DFT results

one H2O molecule on free-standing monolayer 1H-MoS2 with a hole of one ring (three Mo and three S columns); rev-vdW-DF2 on r2SCAN+rVV10 geometries (remark: r2SCAN+rVV10 missed its lab check on the few such cases measured; the empty sheet may be in a higher spin state; one such state, which may not be the lowest); energy of the chemisorbed state relative to the free gas molecule: -1.74 eV